Formula & Symmetry & Theory & Result \\
\hline
Zr2ZnGa & P4/mmm & DFT (r2SCAN) & bare Drude plasma energy 3.92 eV; smallest eigenvalue of the unscreened plasma frequency tensor 2.89 eV; lowest plasmon frequency 15.65 eV; total solar absorptance of an opaque surface 44 %; T$_{lum}$ (film thickness 10 nm) 27 %; hyperbolic bandwidth 0.00 eV \\
orthorhombic MnGeO & Pmn2$_{1}$, no. 31 & hybrid DFT (HSE06) & calculated band gap E$_{g}$ 0.00 eV \\
monoclinic Dy$_{3}$Sc$_{2}$S$_{7}$ (dysprosium scandium sulfide) & C2/m, no. 12 & DFT (r2SCAN) & number of electrons in occupied 5d states per Dy atom 1.9; number of electrons in occupied 3d states per Sc atom 1.7; number of electrons in occupied 3p states per S atom 4.8; S 3p-band center vs. E$_{F}$ (occupied states) -4.39 eV \\
tetragonal intermetallic CrAl$_{4}$ & I4/m, no. 87 & DFT (r2SCAN) & L* value 83; color coordinate a* 4; b* 0.00; C* 4 \\